compound	case	functional	remark	result
hydroxylated wurtzite-phase ZnO(10-10) carrying 3.0 terminal and 3.0 bridging OH with 3.0 co-adsorbed H2O per nm²	C atom (in C4H12NSi; bonded to 2 H, N and C; one of 2 alike) of the adsorbed product of the step O-H* + SiH2(NEt2)2 → O-SiH2(NEt2)* + HNEt2, adsorbate coverage of 0.75 per nm²	HSE06 ΔSCF on r2SCAN+rVV10 geometries	its lab check passed, but had no case like this; the product may have lower forms	C 1s BE (vs. E_vac of the adsorbate-free surface, one-point calibration to experiment) 290.18 eV
bare cubic TaN(100), distorted	C atom (in CH3; bonded to 3 H, and to Ta of the surface) of reacted CH3F (split into CH3 (on Ta) and F (on Ta)), coverage 0.65 per nm²	PBEsol ΔSCF on r2SCAN+rVV10 geometries	its lab check passed, but had no case like this; the thin slab distorts; the surface is metastable, as it has a lower form; the slab is probably too thin, so it may be 0.4 eV off; other products may be lower	C 1s binding energy (referenced to the Fermi level, calibrated to one measured line) 283.14 eV
TiN(111) with a full NH adlayer extending the nitrogen sublattice	C atom (in C5H5Mg; bonded to H, 2 C and Mg; one of 5 alike) of the adsorbed product of the step N-H* + MgCp2 → N-Mg(C5H5)* + CpH, adsorbate coverage of 1.08 per nm²	r2SCAN ΔSCF on r2SCAN+rVV10 geometries	its lab check passed, but had no case like this; an idealized termination; the product may have lower forms; the hole is probably overscreened in this small cell	C 1s binding energy (referenced to the Fermi level, calibrated to one measured line) 285.13 eV
bare Cu(111)	C atom (in a molecule with no bond to the surface; bonded to 2 H, C and Si) of intact adsorbed Si(nPr)Cl3, coverage 1.14 per nm²	RPBE ΔSCF on r2SCAN+rVV10 geometries	its lab check passed, but had no case like this; at best metastable, as a reacted form is lower	C 1s binding energy (referenced to the Fermi level, calibrated to one measured line) 284.62 eV